DFT (r2SCAN) predicts that orthorhombic Fr₄BiAsP₄ in Fmm2 (remark: doubtful: the cell and its end members may not have kept one structure) has an energy of mixing from Fr2AsP2 and Fr2BiP2 in the Fmmm structure of 2.542 meV/atom.